Simulation summary

PdNiGe2, (100)-oriented slab, slab thickness of about 9 Å, indexed in the ordered cell, Ni atoms nearest the surface replaced with Co
functional: GGA-PBEsol
mean distance to the nearest neighbour: 2.356 Å
height between the outermost atoms: 6.946 Å
distance from a replaced site to the nearest atom of the rest of the film: 2.261 Å

monoclinic ordered In0.5Ga0.5Se in Cm, #8, 2D sheet, 2-layer stack
functional: DFT-LDA
remark: doubtful
electron affinity: 4.81 eV

Sc2GaN3 in Immm, (010) surface, 8.9 Å film
functional: revPBE
electron affinity: 2.98 eV

omega-phase titanium, (0001)-oriented surface, 7.5 Å thick
functional: GGA-PBEsol
density of states within about 0.2 eV of the Fermi level: 1.615 states/eV per atom

orthorhombic Fe2CoAg in Pmmm, #47
functional: GGA-PBE
lowest optical phonon at the zone centre (negative if imaginary): 119.2 cm⁻¹

1T-nickel ditelluride, (10-10)-oriented surface, 10.0 Å thick
functional: GGA-PBE
density of states within about 0.2 eV of the Fermi level: 0.575 states/eV per atom

tetragonal CaPd2As2 in I4/mmm, #139
functional: GGA-PBEsol
lattice constant a: 4.286 Å
lattice constant c: 10.14 Å
density: 7.180 g/cm³
mean distance to the nearest neighbour: 2.640 Å
shortest distance between two atoms: 2.455 Å
experiment: a = 4.299, c = 10.102 Å

hexagonal TaMoS2Se2 in P-6m2, #187, neutral S_Se, supercell size: 24 atoms
functional: SCAN
remark: doubtful
density of states within about 0.4 eV of the Fermi level: 0.369 states/eV per atom

cubic niobium(IV) carbide in F-43m, #216, neutral C_i, supercell size: 32 atoms
functional: GGA-PBE
density of states within about 0.4 eV of the Fermi level: 0.435 states/eV per atom

hexagonal ordered Mo0.5W0.5Se2 in P-6m2, #187, neutral V_W, supercell size: 24 atoms
functional: rev-vdW-DF2
mean outward shift of the defect site's first shell of neighbours: -0.023 Å
largest shift of a host atom: 0.066 Å

orthorhombic tridymite (SiO2) in C2221, neutral O vacancy (site 3 of 3), 36-atom cell
functional: GGA-PBEsol
remark: doubtful
largest shift of a host atom: 0.675 Å

MgCdZn2O4 in P3m1, (11-20) surface, 8.3 Å film
functional: PBE+D3
electron affinity: 4.09 eV

orthorhombic ScPb2TaO6 in Amm2, #38, Bi_Pb, substitution level 1/6
functional: DFT-LDA
computed widest gap near the Fermi level: 2.212 eV
computed gap between filled and empty levels: 0.000 eV

cubic perovskite strontium titanium oxide, Bi_Ti, substitution level 1/8
functional: HSE06 hybrid DFT
computed gap between filled and empty levels: 0.000 eV

orthorhombic tantalum(V) oxide in Cmmm, #65, (010)-oriented surface, 13.1 Å thick
functional: GGA-PBE
ionization potential: 5.60 eV

tetragonal LaNi2Ge2 in I4/mmm, #139, (100)-oriented surface, 6.2 Å thick
functional: r2SCAN meta-GGA
surface energy: 1.41 J/m²